N12-SX predicts that CaAl2As2 [R-3m] has a CBM effective mass of 0.32 m0.

DFT-PBEsol predicts that the palladium manganese oxide PdMnO2 [R-3m] has a D(E) averaged from about 0.2 eV below to about 0.2 eV above EF of 0.514 states/eV per atom, a mean Fermi velocity ⟨vF⟩ of 2.609 10⁵ m/s, a spin polarization near the Fermi level of -43.26 % and a maximum local spin moment of 1.984 μ_B.

DFT (LDA) predicts that F2O6P2Ti [P-3m1] (remark: doubtful: it relaxed to a cell whose proportions differ from the given one's by over 8%) has an average volume per atom of 11.4 A^3/atom.

DFT-HSE06 predicts that the zirconium palladium aluminum silicide Zr3PdAl3Si2 [P-62m] has a B0 of 142 GPa.

AM05 predicts that the V-Zn compound VZn3 [Fm-3m] (remark: doubtful: differences from other cells or methods may come from unequal k-meshes, smearings or other settings) has a maximum local spin moment of 1.987 μ_B.

AM05 gives the Ti-Ir compound TiIr [Cmcm] a D(E) averaged from about 0.2 eV below to about 0.2 eV above EF of 0.875 states/eV per atom and a relative energy vs. the Cmmm polymorph of 5.79 meV per atom.

DFT-PBEsol predicts that Sc2AlN3 [Immm] (+3.6% uniaxial strain along [010], other dimensions held) has a calculated band gap Eg of 0.53 eV.

MACE-MPA-0 (machine-learned potential) gives LaZrPd2Sb2 [P-3m1] (remark: without LO-TO splitting) a top zone-centre optical mode of 175 cm⁻¹.

DFT-HSE06 gives the Ti-V-Cu compound Ti2VCu [P4_2/mmc] an average volume per atom of 14.4 A^3/atom.

DFT-PBEsol predicts that Br3Cl2H3ILi3 [Cm] (remark: doubtful) has a CBM effective mass of 0.40 m0.

GW (G₀W₀@r2SCAN) predicts that BeZnSi2Sb3P [P1] has a calculated lowest direct bandgap of 1.331 eV.

DFT-r2SCAN predicts that CaO6SiTe [P-6c2] (+3% uniaxial deformation along [0001]) (remark: without LO-TO splitting) has a top zone-centre optical mode of 824 cm⁻¹.

DFT-r2SCAN predicts that B2 BaTe (P = 6 GPa) has a lattice parameter a of 4.059 Å, a calculated density of 6.576 g/cm³, an avg. NN distance rNN of 3.516 Å, a smallest first-neighbour distance of tellurium of 3.516 Å, a longest center-to-vertex distance in the Te coordination polyhedron of 3.516 Å and a volume change of -12.34 %. In the lab, BaTe (phase not stated) at ambient pressure shows a density of 5.13 g/cm³ (cubic).

EAM (force field) predicts that TaW2Ti2 [I4/mmm] has a lowest zone-center optical phonon frequency (negative if imaginary) of 105.0 cm⁻¹.

DFT-PBEsol predicts that the strontium calcium phosphide SrCa2P2 [P-3m1] has a lowest zone-center optical phonon frequency (negative if imaginary) of 109.1 cm⁻¹, an orientationally averaged electronic relative permittivity εr,∞ of 6.937 and a polarization-averaged long-wavelength refractive index of 2.634.

DD-r2SCANH predicts that the calcium sulfide CaS2 [I4/mcm] (keeping the SrS2 lattice) has a calculated lowest direct bandgap of 3.613 eV.

vdW-DF3-opt2 gives BiO2 [C2/c] (-2.4% uniaxial strain along [100]) an elastic strain energy of 3.729 meV per atom and a stress along the uniaxial loading direction (positive for tension) of -3.313 GPa.

DFT-PBEsol predicts that Lu2S7Si2 [C2/m] has a lowest zone-center optical phonon frequency (negative if imaginary) of -158.7 cm⁻¹, an orientationally averaged electronic relative permittivity εr,∞ of 6.455 and a polarization-averaged long-wavelength refractive index of 2.541.

DFT-PBEsol predicts that Hg2SSe [P3m1] has a B0 of 55 GPa.

HISS gives Si2CN4 [Aea2] a calculated band gap Eg of 6.51 eV.

DFT-PBEsol gives B2CoLa2NiRh4 [I4/mmm] a B0 of 176 GPa.

GFN1-xTB (tight binding) predicts that ZB InP ((110) biaxial strain, ε = -1.5%) has an elastic strain energy of 4.183 meV per atom and an average in-plane stress (tensile positive) of -1.691 GPa.

optPBE-vdW predicts that the Ba-Au-Ag-Sn compound BaAuAgSn2 [F222] has a D(E) averaged from about 0.4 eV below to about 0.4 eV above EF of 0.427 states/eV per atom.

DFT-PBEsol gives the aluminum vanadium oxide AlVO4 [C2/m] a static dielectric constant κ of 21.8.